compound & symmetry & method & formation energy [eV per atom] \\
\hline
K5YbMo4O16 & C2/c & r²SCAN & -2.40 \\